Computed values

- interstitial Cu near the interface of amorphous Al2O3 on amorphous InGa3Zn2O8, 1.0 Å into the amorphous InGa3Zn2O8 from interface 2, bonded to 4 O at charge +3, bonded to 2 O at charge +1: HSE06 (remark: one site in one model; the glass itself may hold the carrier; includes a wider rearrangement of the stack; the defect moves or rebonds away from this site; not converged with the cell's size; includes rebonding) vertical CTL (+1 → +2) referenced to the VBM of a-InGa3Zn2O8 0.16 eV, relaxation energy after the vertical transition from charge +1 to +2 2.46 eV, offset ΔQ of the potential energy minima in the configuration coordinate diagram, +2/+1 12.7 amu^½ Å